| crystal | system | functional | remark | E$_{b}$ = (E$_{slab}$ + n E$_{atom}$ − E$_{cluster}$/slab)/n [eV] |
|---|---|---|---|---|
| cluster of 2 Nb atoms on a 1L h-BN sheet | most stable cluster geometry obtained, surface reaction not included | GGA-PBEsol | the same calculation in r2SCAN+rVV10 missed its lab check; the program warned about an electronic state | 3.39 |
| cluster of 2 Pt atoms on Si(111) terminated by a single H on each top Si atom | lowest-energy motif found, surface reactions not excluded | rev-vdW-DF2 | the same calculation in r2SCAN+rVV10 missed its lab check; it reacts with the surface, and a lower structure may well be missing; the program warned about an electronic state | 4.78 |